First-principles data

Calculations on Sc3Zr2In3 in Immm with r2SCAN yield a mean Bader atomic volume of scandium of 13.8 Å3, a mean Bader atomic volume of zirconium of 22.3 Å3 and a mean Bader atomic volume of indium of 31.5 Å3.
Calculations on Sc2FePtC in P4/mmm with r2SCAN yield an abs(m_spin) on Fe (SOC) of 1.90 Bohr magnetons.
With r2SCAN, we obtain for ScMg8 in I4/mmm an ε2^inter(0.5 eV) of 121, an ε2^inter(0.75 eV) of 114, an ε2^inter(1 eV) of 55, an ε2^inter(1.25 eV) of 35, an ε2^inter(1.5 eV) of 31 and an ε2^inter(2 eV) of 19.
Calculations on CaRu2Sb3 in Cmcm with r2SCAN yield an unscreened free-carrier plasma energy ħω_p of 3.02 eV, a lowest bare plasma energy over all polarisations of 1.91 eV, a first (lowest) plasmon energy of 17.25 eV, a solar absorptivity of the opaque material of 53 %, a T_lum (film thickness 10 nm) of 26 % and a spectral extent of optical hyperbolicity of 0.00 eV.
Calculations on Y3CuGa3 in C2/m with r2SCAN yield a plasma frequency of 2.29 eV, a square root of the mean-square Fermi velocity of 3.17 ×10⁵ m/s, an electrical resistivity times electron MFP of 32.8 ×10⁻¹⁶ Ω m², a ħω_p,min of 1.68 eV, an ωp,max of 2.93 eV and a product of bulk resistivity and mean free path (ρ0λ) along the optimal axis of 21.3 ×10⁻¹⁶ Ω m².
With r2SCAN, we obtain for Ba6ON2F3 in C2/m a V/N of 22.2 Å^3/atom.
Calculations on LaYTe2 in R-3m with r2SCAN+rVV10 yield a DOS at the Fermi level of 0.60 per eV per atom.
Calculations on YPt2In in Amm2 with r2SCAN yield a volume-normalised absorption cross-section of a small spherical particle in water over 400–700 nm of 15 μm²/μm³ and a volume-normalised absorption cross-section of a small spherical particle in water over 700–1350 nm of 4.1 μm²/μm³.
With r2SCAN shifted to the HSE06 gap, we obtain for Pr4Si2O7Se3 in I41/amd a refractive index extrapolated to infinite wavelength of 2.27, an ε∞ of 5.15, a real part of the complex refractive index at 589 nm of 2.38, a birefringence in the long-wavelength limit of 0.015, a birefringence at a wavelength of 589 nm of 0.014 and an Abbe number Vd of 16.
Calculations on Ti6Mn5Si in Pmmn with r2SCAN yield a stiffness coefficient c11 of 202 GPa, a stiffness coefficient c12 of 82.7 GPa, a stiffness coefficient c13 of 64.4 GPa, a stiffness coefficient c22 of 239 GPa, a stiffness coefficient c23 of 78.1 GPa and a stiffness coefficient c33 of 216 GPa.
Calculations on BaSr3Ca12 in P4/mmm with r2SCAN yield a V/N of 46.9 Å^3/atom.
With r2SCAN, we obtain for HfSb2 in P4/nmm an ε2^inter(3 eV) of 18 and an ε2^inter(5 eV) of 11.
Calculations on C3S2Cl4 in P21/c with r2SCAN+rVV10 shifted to the HSE06 gap yield a calculated E_onset − Eg of 0.04 eV, an optical absorption edge at 10 μm⁻¹ (direct transitions only) of 3.22 eV, a 589 nm absorption coefficient due to k-conserving transitions of 0.00 per μm and an ideal solar cell efficiency for a 0.5 μm thick absorber with direct absorption only of 7.4 %.
With r2SCAN+rVV10, we obtain for RbKAgAs in P21/m an electron occupation of the 4s subshell per arsenic atom of 1.8, a mean energy of the filled arsenic 4s states measured from the valence band edge of -9.48 eV, an electron occupation of the 4p subshell per arsenic atom of 4.6 and a mean energy of the filled arsenic 4p states measured from the valence band edge of -0.96 eV.
Calculations on Rb5UO5 in C2/m with r2SCAN+U yield an unscreened free-carrier plasma energy ħω_p of 1.43 eV, a lowest bare plasma energy over all polarisations of 0.06 eV, a first (lowest) plasmon energy of 1.27 eV, an interband absorption onset energy of 3.36 eV, a width of the transparent window on the high-energy side of the plasmon of 2.10 eV and a solar absorptivity of the opaque material of 82 %.
Calculations on AcCoAsO6 in C2 with r2SCAN+U yield a first-neighbor distance r(As–O) of 1.82 angstrom, a first-neighbor distance r(Co–O) of 1.84 angstrom and a first-neighbor distance r(Ac–O) of 2.51 angstrom.
Calculations on NaTl2AsF6 in Fm-3m with r2SCAN shifted to the HSE06 gap yield a refractive index extrapolated to infinite wavelength of 1.80, an ε∞ of 3.25, a real part of the complex refractive index at 589 nm of 1.84, an Abbe number Vd of 31, an optical absorption edge at 1 μm⁻¹ (direct transitions only) of 4.92 eV and a calculated E_onset − Eg of 0.02 eV.
Calculations on LaAu2AlSi in P4/nmm with r2SCAN yield a calculated Eg^SOC of 0.00 eV.
With r2SCAN, we obtain for La4Ru2Rh in Fdd2 a worst-axis ρ0λ of 42.0 ×10⁻¹⁶ Ω m².
With r2SCAN, we obtain for Ag3Au3Zn10 in P-62m a worst-axis ρ0λ of 19.6 ×10⁻¹⁶ Ω m².
With r2SCAN, we obtain for Sr3Rh4Zn4 in I-43m a 450 nm reflectance of 54 %, a 550 nm reflectance of 57 %, a 633 nm reflectance of 63 % and a 650 nm reflectance of 63 %.
With r2SCAN shifted to the HSE06 gap, we obtain for Cd(BH4)2 in P42nm an optical absorption edge at 1 μm⁻¹ (direct transitions only) of 5.19 eV, a calculated E_onset − Eg of 0.03 eV, an optical absorption edge at 10 μm⁻¹ (direct transitions only) of 5.62 eV, a 589 nm absorption coefficient due to k-conserving transitions of 0.00 per μm and an ideal solar cell efficiency for a 0.5 μm thick absorber with direct absorption only of 0.0 %.
With r2SCAN shifted to the HSE06 gap, we obtain for Na6BiF12 in P-1 a calculated E_onset − Eg of 0.02 eV, an optical absorption edge at 10 μm⁻¹ (direct transitions only) of 2.92 eV, a 589 nm absorption coefficient due to k-conserving transitions of 0.00 per μm and an ideal solar cell efficiency for a 0.5 μm thick absorber with direct absorption only of 6.4 %.
Calculations on PbRuF6 in P-1 with r2SCAN yield an electron occupation of the 6s subshell per lead atom of 1.9, a mean energy of the filled lead 6s states measured from the valence band edge of -6.30 eV, an electron occupation of the 6p subshell per lead atom of 0.6, a mean energy of the filled lead 6p states measured from the valence band edge of -5.60 eV, an electron occupation of the 4d subshell per ruthenium atom of 5.6 and a mean energy of the filled ruthenium 4d states measured from the valence band edge of -4.14 eV.
Calculations on CaAg4Cl6 in Cm with r2SCAN+rVV10 shifted to the HSE06 gap yield an optical absorption edge at 1 μm⁻¹ (direct transitions only) of 3.74 eV, a calculated E_onset − Eg of 0.57 eV, an optical absorption edge at 10 μm⁻¹ (direct transitions only) of 5.18 eV, a 589 nm absorption coefficient due to k-conserving transitions of 0.00 per μm and an ideal solar cell efficiency for a 0.5 μm thick absorber with direct absorption only of 0.8 %.
Calculations on Pb2AtBr3 in P3m1 with r2SCAN+rVV10 yield a first-neighbor distance r(Pb–Br) of 3.04 angstrom and a first-neighbor distance r(Pb–At) of 3.30 angstrom.
With HSE06, we obtain for ThPa2O7 in R-3m a calculated minimum direct band gap of 4.69 eV, a calculated Eg^SOC of 4.45 eV and a calculated direct band gap with SOC of 4.55 eV.
With r2SCAN+rVV10, we obtain for Y2PI2 in P-3m1 an ε2^inter(0.5 eV) of 0.00, an ε2^inter(0.75 eV) of 0.12, an ε2^inter(1 eV) of 0.79, an ε2^inter(1.25 eV) of 0.80, an ε2^inter(1.5 eV) of 0.52 and an ε2^inter(2 eV) of 0.34.
Calculations on MnNi2 in I41/amd with r2SCAN yield a V/N of 11.5 Å^3/atom.
Calculations on Li2TcBr6 in R-3 with r2SCAN+rVV10 yield an effective mass of electrons in the (001) plane of 5.5 m₀ and a me* along c of 5.8 m₀.
Calculations on La2Ir2In in P4/mbm with r2SCAN yield a ⟨q_Bader⟩(La) of 1.45 e, a ⟨q_Bader⟩(Ir) of -1.38 e and a ⟨q_Bader⟩(In) of -0.13 e.
Calculations on Cs3(B12H12)I in R-3m with r2SCAN yield an energy above the convex hull of 0.0 meV per atom, a crystal binding energy relative to isolated atoms of 4.30 eV per atom, a ρ_calc of 2.78 g/cc and a formation enthalpy with spin-orbit coupling of -0.523 eV per atom.